Relaxed structures from a DFT study of perovskite CaTiO3 with 1 Sc for Ti and 1 Nb for Ti in 8 formula units; lowest arrangement found, stress-free

They can include metastable forms, forms that only their symmetry keeps from distorting, and reference structures, such as a clean host or a free molecule. Many lattices were held, and may come from another functional. Learned potentials proposed many of the starting structures, and made any amorphous part.

A crystal, started in the perovskite structure (8 Ca, 1 Nb, 24 O, 1 Sc and 6 Ti atoms), relaxed in PBEsol with the lattice free:
40
Lattice="7.6778 -0.0913 -0.0087 -0.0913 7.693 0.0046 -0.0087 0.0046 7.6471" pbc="T T T"
O 2.133 2.376 0.005
Ca 4.07 3.676 0.023
O 5.963 6.041 0.012
Ca 3.962 7.363 0.024
Ca 0.14 7.485 0.046
Ca 0.087 3.647 0.059
O 1.455 5.495 0.08
O 2.249 0.018 1.536
O -0.011 1.629 1.566
O 6.036 3.768 1.617
O 3.818 5.408 1.58
Ti 1.972 1.834 1.879
Ti 5.8 1.831 1.921
Ti 1.825 5.666 1.933
Ti 5.688 5.669 1.919
O 5.479 -0.064 2.18
O 3.821 2.182 2.23
O 1.58 3.818 2.278
O -0.053 6.076 2.254
O 2.321 6.008 3.744
Ca 7.431 -0.011 3.804
Ca 3.77 0.117 3.76
O 1.686 1.425 3.807
O 6.134 2.041 3.806
Ca 3.615 3.984 3.779
Ca 7.457 3.967 3.802
O 5.483 5.353 3.807
O 1.515 3.76 5.319
O 5.417 -0.033 5.434
O 3.841 2.25 5.381
O 7.555 6.065 5.404
Nb 1.908 1.894 5.715
Sc 1.873 5.749 5.73
Ti 5.729 1.785 5.752
Ti 5.734 5.622 5.77
O 6.102 3.765 6.021
O -0.019 1.558 6.078
O 3.872 5.361 6.08
O 2.325 0.05 6.152
O 5.348 1.659 7.629
